Calculated properties

We ran DFT-PBEsol on a (001) film of HfO2 (about 10 Å thick) and found that its ionization potential (IP) is 7.3 eV.